First-principles data

GGA-PBEsol run on Pb3SnRu2O9 [P4/mmm], biaxially strained by +1.5% in the (110) plane, cell otherwise fixed (remark: doubtful: the average over energy may be far from the value at the Fermi level itself, and can even change the other way) finished: electronic DOS in a window of about ±0.4 eV centered on the Fermi energy = 0.380 states/eV per atom, spin polarization P close to the Fermi level = -15.73 %
optB88-vdW run on Fe5Pt3Ni4 [Pm], +2.4% equibiaxial strain in (001) finished: electronic DOS in a window of about ±0.4 eV centered on the Fermi energy = 0.969 states/eV per atom, spin polarization P close to the Fermi level = -45.87 %, maximum spin magnetic moment on a single atom = 2.895 μB
DFT-LDA run on TaNbSi2C4 [P3m1], P3m1 configuration, 40% heteroatomic pairs finished: electronic DOS in a window of about ±0.4 eV centered on the Fermi energy = 0.373 states/eV per atom
GGA-PBEsol run on zirconium diphosphide [Pnma], -1.5% axial strain along [010] at fixed cross-section (remark: doubtful: the average over energy may be far from the value at the Fermi level itself, and can even change the other way) finished: electronic DOS in a window of about ±0.4 eV centered on the Fermi energy = 0.185 states/eV per atom
GGA-PBE run on Nb2ZrMoO8 [Pmm2], -1.5% strain applied along the [010] axis finished: electronic DOS in a window of about ±0.4 eV centered on the Fermi energy = 0.826 states/eV per atom
r²SCAN run on Sn3C2Ge [P63mc], -1.5% biaxial strain in the (0001) plane finished: electronic DOS in a window of about ±0.4 eV centered on the Fermi energy = 0.197 states/eV per atom, strain energy = 5.761 meV atom⁻¹, mean biaxial stress (tension positive) = -3.076 GPa
GGA-PBEsol run on Nb4AsP3 [C2] finished: electronic DOS in a window of about ±0.4 eV centered on the Fermi energy = 0.263 states/eV per atom
LAK run on Ta2HfN3 [P-6m2] finished: electronic DOS in a window of about ±0.4 eV centered on the Fermi energy = 0.343 states/eV per atom
GGA-PBE run on WIr3O8 [R-3], -1.2% equibiaxial strain in (0001) finished: electronic DOS in a window of about ±0.4 eV centered on the Fermi energy = 0.324 states/eV per atom
r²SCAN run on HfTi2Mo3N6 [P3m1], +1.6% biaxial strain in the (0001) plane finished: electronic DOS in a window of about ±0.4 eV centered on the Fermi energy = 0.405 states/eV per atom, strain energy = 8.092 meV atom⁻¹, mean biaxial stress (tension positive) = 7.769 GPa
PBEsol+SOC run on W2GeSi3 [P2/m], +3.38% shear, axes [001] and [010] finished: electronic DOS in a window of about ±0.4 eV centered on the Fermi energy = 0.165 states/eV per atom
revTPSS run on Ag11CuSn4 [Pmm2], +1.2% equibiaxial strain in (001) (remark: doubtful: the k-mesh, or the interpolation on it, may be too coarse) finished: electronic DOS in a window of about ±0.4 eV centered on the Fermi energy = 0.253 states/eV per atom
GGA-PBE run on Ru11Mo [Pmm2] finished: electronic DOS in a window of about ±0.4 eV centered on the Fermi energy = 0.861 states/eV per atom
GGA-PBEsol run on W2RuFe3 [Ama2] finished: electronic DOS in a window of about ±0.4 eV centered on the Fermi energy = 1.152 states/eV per atom, spin polarization P close to the Fermi level = 6.28 %, maximum spin magnetic moment on a single atom = 1.234 μB
DFT-LDA run on alpha-titanium aluminum carbide 312 (remark: doubtful: the average over energy may be far from the value at the Fermi level itself, and can even change the other way) finished: electronic DOS in a window of about ±0.4 eV centered on the Fermi energy = 0.338 states/eV per atom
r²SCAN run on MnRuCo2Pt2Ni2 [P4/mmm], biaxially strained by -3.6% in the (001) plane, cell otherwise fixed finished: electronic DOS in a window of about ±0.4 eV centered on the Fermi energy = 0.724 states/eV per atom, spin polarization P close to the Fermi level = -8.68 %, maximum spin magnetic moment on a single atom = 3.513 μB, strain energy = 54.48 meV atom⁻¹, mean biaxial stress (tension positive) = -20.98 GPa